Simulation summary

nickel monoaluminide [Pm-3m, no. 221], off-stoichiometric, +0.2 at.% Ni / r2SCAN + transition-state theory with r2SCAN vibrations (remark: this method missed its lab check on diffusion in compounds; a lower path may exist) / diffusion activation energy Q of Al for net transport, not tracer diffusion, at 300 °C 3.04 eV / log10 of the mass-transport (non-tracer) diffusion coefficient of Al in cm²/s at 100 °C -43.0 / log10 of the mass-transport (non-tracer) diffusion coefficient of Al in cm²/s at 300 °C -28.7 / log10 of the mass-transport (non-tracer) diffusion coefficient of Al in cm²/s at 400 °C -24.7 / frequency factor D_0 for net Al transport (not the tracer value) 0.01 cm²/s / diffusion activation volume of Al, net mass transport rather than tracer 1.09 atomic volumes
Al3Ni [Pnma], 0.2 at.% excess Al / PBEsol + transition-state theory with r2SCAN vibrations (remark: the same calculation in r2SCAN missed its lab check on diffusion in compounds; leaves out a mechanism that could be faster; a lower path may exist) / local Arrhenius slope −k_B ∂ln D/∂(1/T) at 300 °C for net-transport, non-tracer D of Al along c 2.29 eV / log₁₀(D_c / cm² s⁻¹) for net Al transport at 100 °C (non-tracer) -30.9 / log₁₀(D_c / cm² s⁻¹) for net Al transport at 300 °C (non-tracer) -20.2 / log₁₀(D_c / cm² s⁻¹) for net Al transport at 400 °C (non-tracer) -17.2
ScAl [Pm-3m], 0.2 at.% excess Al / PBEsol + transition-state theory with r2SCAN vibrations (remark: the same calculation in r2SCAN missed its lab check on diffusion in compounds; a lower path may exist) / diffusion activation energy Q of Al for net transport, not tracer diffusion, at 300 °C 1.69 eV / log10 of the mass-transport (non-tracer) diffusion coefficient of Al in cm²/s at 100 °C -29.5 / log10 of the mass-transport (non-tracer) diffusion coefficient of Al in cm²/s at 300 °C -21.5 / log10 of the mass-transport (non-tracer) diffusion coefficient of Al in cm²/s at 400 °C -19.3
Cu-Al compound CuAl [C2/m, no. 12], 0.2 at.% Cu-rich, unit cell with β = 125° / r2SCAN + transition-state theory with r2SCAN vibrations (remark: this method missed its lab check on diffusion in compounds; leaves out a mechanism that could be faster; a lower path may exist) / activation energy for net-transport (not tracer) diffusion of Al along the a axis at 300 °C 1.75 eV / log10 of the mass-transport (non-tracer) diffusion coefficient of Al along the a axis in cm²/s at 100 °C -25.6 / log10 of the mass-transport (non-tracer) diffusion coefficient of Al along the a axis in cm²/s at 300 °C -17.3 / log10 of the mass-transport (non-tracer) diffusion coefficient of Al along the a axis in cm²/s at 400 °C -15.0 / frequency factor D_0 for net Al transport along a (not the tracer value) 0.01 cm²/s / activation volume ΔV* of the net-transport diffusion coefficient of Al along a (not the tracer coefficient) 0.91 atomic volumes
Os2Al3 [I4/mmm], 0.2 at.% excess Al / PBEsol + transition-state theory with r2SCAN vibrations (remark: the same calculation in r2SCAN missed its lab check on diffusion in compounds; a lower path may exist; uses lower magnetic states in which it wasn't relaxed) / local Arrhenius slope −k_B ∂ln D/∂(1/T) at 300 °C for net-transport, non-tracer D of Al along c 3.55 eV / log₁₀(D_c / cm² s⁻¹) for net Al transport at 100 °C (non-tracer) -53.2 / log₁₀(D_c / cm² s⁻¹) for net Al transport at 300 °C (non-tracer) -36.5 / log₁₀(D_c / cm² s⁻¹) for net Al transport at 400 °C (non-tracer) -31.8
Al-Mo compound Al8Mo3 [C2/m, no. 12], 0.2 at.% Mo-rich, unit cell with β = 101° / RPBE + transition-state theory with r2SCAN vibrations (remark: the same calculation in r2SCAN missed its lab check on diffusion in compounds; a lower path may exist) / activation energy for net-transport (not tracer) diffusion of Al along the a axis at 300 °C 2.51 eV / log10 of the mass-transport (non-tracer) diffusion coefficient of Al along the a axis in cm²/s at 100 °C -35.5 / log10 of the mass-transport (non-tracer) diffusion coefficient of Al along the a axis in cm²/s at 300 °C -23.7 / log10 of the mass-transport (non-tracer) diffusion coefficient of Al along the a axis in cm²/s at 400 °C -20.4
HfAl [Cmcm], 0.2 at.% excess Hf / PBEsol + transition-state theory with r2SCAN vibrations (remark: the same calculation in r2SCAN missed its lab check on diffusion in compounds; a lower path may exist) / local Arrhenius slope −k_B ∂ln D/∂(1/T) at 300 °C for net-transport, non-tracer D of Al along c 2.39 eV / log₁₀(D_c / cm² s⁻¹) for net Al transport at 100 °C (non-tracer) -35.4 / log₁₀(D_c / cm² s⁻¹) for net Al transport at 300 °C (non-tracer) -24.5 / log₁₀(D_c / cm² s⁻¹) for net Al transport at 400 °C (non-tracer) -21.3
Re2Al [I4/mmm], 0.2 at.% excess Re / RPBE + transition-state theory with r2SCAN vibrations (remark: the same calculation in r2SCAN missed its lab check on diffusion in compounds; a lower path may exist) / local Arrhenius slope −k_B ∂ln D/∂(1/T) at 300 °C for net-transport, non-tracer D of Al within the basal plane 4.70 eV / common logarithm of the basal-plane net-transport diffusivity (not the tracer value) of aluminum in cm²/s at 100 °C -66.1 / common logarithm of the basal-plane net-transport diffusivity (not the tracer value) of aluminum in cm²/s at 300 °C -44.0 / common logarithm of the basal-plane net-transport diffusivity (not the tracer value) of aluminum in cm²/s at 400 °C -37.8
AuAl2 [Fm-3m], stoichiometric crystal / RPBE + transition-state theory with r2SCAN vibrations (remark: the same calculation in r2SCAN missed its lab check on diffusion in compounds; a lower path may exist) / diffusion activation energy Q of Al for net transport, not tracer diffusion, at 300 °C 2.11 eV / log10 of the mass-transport (non-tracer) diffusion coefficient of Al in cm²/s at 100 °C -29.0 / log10 of the mass-transport (non-tracer) diffusion coefficient of Al in cm²/s at 300 °C -19.0 / log10 of the mass-transport (non-tracer) diffusion coefficient of Al in cm²/s at 400 °C -16.3
copper dialuminide [I4/mcm, no. 140], off-stoichiometric, +0.2 at.% Cu / PBEsol + transition-state theory with r2SCAN vibrations (remark: the same calculation in r2SCAN missed its lab check on diffusion in compounds; a lower path may exist) / local Arrhenius slope −k_B ∂ln D/∂(1/T) at 300 °C for net-transport, non-tracer D of Al within the basal plane 1.66 eV / common logarithm of the basal-plane net-transport diffusivity (not the tracer value) of aluminum in cm²/s at 100 °C -25.0 / common logarithm of the basal-plane net-transport diffusivity (not the tracer value) of aluminum in cm²/s at 300 °C -17.2 / common logarithm of the basal-plane net-transport diffusivity (not the tracer value) of aluminum in cm²/s at 400 °C -15.0
Au-Al compound AuAl [P21/m, no. 11], 0.2 at.% Al-rich, unit cell with β = 92° / RPBE + transition-state theory with r2SCAN vibrations (remark: the same calculation in r2SCAN missed its lab check on diffusion in compounds; a lower path may exist) / Arrhenius activation energy of the b-axis net-transport diffusion coefficient (not the tracer one) of Al at 300 °C 1.01 eV / log₁₀(D_b / cm² s⁻¹) for net Al transport at 100 °C (non-tracer) -17.2 / log₁₀(D_b / cm² s⁻¹) for net Al transport at 300 °C (non-tracer) -13.6 / log₁₀(D_b / cm² s⁻¹) for net Al transport at 400 °C (non-tracer) -11.9
Al2Sc [Fd-3m], 0.2 at.% excess Al / RPBE + transition-state theory with r2SCAN vibrations (remark: the same calculation in r2SCAN missed its lab check on diffusion in compounds; a lower path may exist) / diffusion activation energy Q of Al for net transport, not tracer diffusion, at 300 °C 2.34 eV / log10 of the mass-transport (non-tracer) diffusion coefficient of Al in cm²/s at 100 °C -31.5 / log10 of the mass-transport (non-tracer) diffusion coefficient of Al in cm²/s at 300 °C -20.5 / log10 of the mass-transport (non-tracer) diffusion coefficient of Al in cm²/s at 400 °C -17.4
Al-W compound Al5W [P6322, no. 182], off-stoichiometric, +0.2 at.% Al / r2SCAN + transition-state theory with r2SCAN vibrations (remark: this method missed its lab check on diffusion in compounds; a lower path may exist) / local Arrhenius slope −k_B ∂ln D/∂(1/T) at 300 °C for net-transport, non-tracer D of Al within the basal plane 2.33 eV / common logarithm of the basal-plane net-transport diffusivity (not the tracer value) of aluminum in cm²/s at 100 °C -32.3 / common logarithm of the basal-plane net-transport diffusivity (not the tracer value) of aluminum in cm²/s at 300 °C -21.3 / common logarithm of the basal-plane net-transport diffusivity (not the tracer value) of aluminum in cm²/s at 400 °C -18.3 / pre-exponential factor of the net-transport (non-tracer) diffusion coefficient of Al in the basal plane 0.1 cm²/s / activation volume for Al diffusion perpendicular to the c axis, net transport rather than tracer 0.94 atomic volumes
Al3Lu [Pm-3m], 0.2 at.% excess Al / RPBE + transition-state theory with r2SCAN vibrations (remark: the same calculation in r2SCAN missed its lab check on diffusion in compounds; a lower path may exist) / diffusion activation energy Q of Al for net transport, not tracer diffusion, at 300 °C 1.40 eV / log10 of the mass-transport (non-tracer) diffusion coefficient of Al in cm²/s at 100 °C -20.0 / log10 of the mass-transport (non-tracer) diffusion coefficient of Al in cm²/s at 300 °C -13.4 / log10 of the mass-transport (non-tracer) diffusion coefficient of Al in cm²/s at 400 °C -11.6
Zr-Al compound Zr4Al3 [P6/mmm, no. 191], at stoichiometry / PBEsol + transition-state theory with r2SCAN vibrations (remark: the same calculation in r2SCAN missed its lab check on diffusion in compounds; leaves out a mechanism that could be faster; a lower path may exist) / local Arrhenius slope −k_B ∂ln D/∂(1/T) at 300 °C for net-transport, non-tracer D of Al within the basal plane 3.09 eV / common logarithm of the basal-plane net-transport diffusivity (not the tracer value) of aluminum in cm²/s at 100 °C -43.1 / common logarithm of the basal-plane net-transport diffusivity (not the tracer value) of aluminum in cm²/s at 300 °C -28.5 / common logarithm of the basal-plane net-transport diffusivity (not the tracer value) of aluminum in cm²/s at 400 °C -24.5
Pt-Al compound PtAl [P213, no. 198], off-stoichiometric, +0.2 at.% Al / RPBE + transition-state theory with r2SCAN vibrations (remark: the same calculation in r2SCAN missed its lab check on diffusion in compounds; a lower path may exist) / diffusion activation energy Q of Al for net transport, not tracer diffusion, at 300 °C 2.42 eV / log10 of the mass-transport (non-tracer) diffusion coefficient of Al in cm²/s at 100 °C -37.8 / log10 of the mass-transport (non-tracer) diffusion coefficient of Al in cm²/s at 300 °C -26.4 / log10 of the mass-transport (non-tracer) diffusion coefficient of Al in cm²/s at 400 °C -23.2
Al-La compound Al2La [Fd-3m, no. 227], at stoichiometry / RPBE + transition-state theory with r2SCAN vibrations (remark: the same calculation in r2SCAN missed its lab check on diffusion in compounds; a lower path may exist) / diffusion activation energy Q of Al for net transport, not tracer diffusion, at 300 °C 2.09 eV / log10 of the mass-transport (non-tracer) diffusion coefficient of Al in cm²/s at 100 °C -30.0 / log10 of the mass-transport (non-tracer) diffusion coefficient of Al in cm²/s at 300 °C -20.1 / log10 of the mass-transport (non-tracer) diffusion coefficient of Al in cm²/s at 400 °C -17.4